Calculations on a Zn atom (bonded to 4 O at 1.86 to 2.06 Å) in amorphous Ga-Zn oxide (Ga:Zn = 5:1) (defect-free, quenched sample 4) with r²SCAN (remark: such values missed their lab check; a learned potential made the glass) yield a quadrupole coupling C_Q of ⁶⁷Zn of -28.6 MHz and a field-gradient asymmetry η of 0.14.

Calculations on La dissolved in Al1 Ru1 (space group #221) (chemical potentials bounded by the elemental phases or spontaneous vacancy formation, competing compounds not considered) with optB86b-vdW on r²SCAN geometries (remark: the same calculation in r2SCAN missed its lab check; this route is in doubt) yield an equilibrium activation energy of diffusion by Ru vacancies, from its most stable site (Ru-rich) of 4.89 eV, an equilibrium activation energy of diffusion by Al vacancies, from its most stable site (Ru-rich) of 5.04 eV, an equilibrium activation energy of diffusion by Ru vacancies, from its most stable site (Al-rich) of 2.30 eV and an equilibrium activation energy of diffusion by Al vacancies, from its most stable site (Al-rich) of 7.48 eV.

Calculations on vacancy-mediated migration of yttrium in Co1 Si2 (space group #225) (substitutional on the Co site, paired with V_Co) with PBEsol on r²SCAN geometries (remark: the same calculation in r2SCAN missed its lab check) yield an activation energy of diffusion at a fixed vacancy concentration of 1.19 eV.

With HSE06//r²SCAN+rVV10, we obtain for the removal of one surface atom as Si(g) on 4H-SiC(000-1) surface terminated by one H on every topmost C atom (0.98 nm² surface cell) (remark: not checked against measurements; an upper bound; on the hexagonally stacked one of this polytype's two terraces) a removal energy (at the easiest site found, with any ligands taken from the surface) of 12.65 eV.